Computed values

SiGe (F-43m) with 6.25% of the Ge atoms replaced by Tl (1.5×10²¹ cm⁻³), ordered alloy, periodic array of neutral dopants, at the undoped r2SCAN lattice, no spin-orbit coupling / LAK on r2SCAN geometries (remark: not checked against measurements) / spectral weight kept by the unfolded band (at the Fermi surface): 63 % / share of the band on Tl (at the Fermi surface): 12 % / share of the band on the replaced atom before doping (at the Fermi surface): 3.6 %
InGaZnO4 in the R3m structure with 11.1% Nb occupancy of the In positions (dopant density 1.4×10²¹ cm⁻³), crystal with Ga and Zn in separate layers, periodic array of neutral dopants, at the undoped r2SCAN lattice, site symmetry m, no spin-orbit coupling / r²SCAN (remark: not checked against measurements; another form is close in energy, and other methods may prefer it) / spectral weight kept by the unfolded band (at the Fermi surface): 75 % / share of the band on Nb (at the Fermi surface): 14 % / share of the band on the replaced atom before doping (at the Fermi surface): 3.0 %
4H-SiC (P63mc) with Ga on 0.781% of the Si sites (3.8×10²⁰ cm⁻³), periodic array of neutral dopants, site beside 4 C (hexagonal), at the undoped r2SCAN lattice, site symmetry 3m, no spin-orbit coupling / r²SCAN (remark: not checked against measurements; another form is close in energy, and other methods may prefer it) / spectral weight kept by the unfolded band (at the Fermi surface): 59 % / share of the band on Ga (at the Fermi surface): 4.4 % / share of the band on the replaced atom before doping (at the Fermi surface): 0.2 %
As-doped SnO2 (P42/mnm, 6.25% of Sn sites substituted, 1.7×10²¹ cm⁻³), periodic array of neutral dopants, at the undoped r2SCAN lattice, no spin-orbit coupling / TASK on r2SCAN geometries (remark: not checked against measurements) / spectral weight kept by the unfolded band (at the Fermi surface): 51 % / share of the band on As (at the Fermi surface): 23 % / share of the band on the replaced atom before doping (at the Fermi surface): 3.3 %
As-doped SnO2 (P42/mnm, 4.17% of Sn sites substituted, 1.1×10²¹ cm⁻³), periodic array of neutral dopants, at the undoped r2SCAN lattice, no spin-orbit coupling / r²SCAN (remark: not checked against measurements) / spectral weight kept by the unfolded band (at the Fermi surface): 67 % / share of the band on As (at the Fermi surface): 14 % / share of the band on the replaced atom before doping (at the Fermi surface): 2.2 %
Sb-substituted 4H-SiC (P63mc, 2.78% of C atoms replaced, dopant density 1.3×10²¹ cm⁻³), periodic array of neutral dopants, site beside 4 Si (hexagonal), at the undoped r2SCAN lattice, site symmetry 3m, no spin-orbit coupling / TASK on r2SCAN geometries (remark: not checked against measurements; another form is close in energy, and other methods may prefer it) / spectral weight kept by the unfolded band (at the Fermi surface): 68 % / share of the band on Sb (at the Fermi surface): 5.4 % / share of the band on the replaced atom before doping (at the Fermi surface): 0.7 %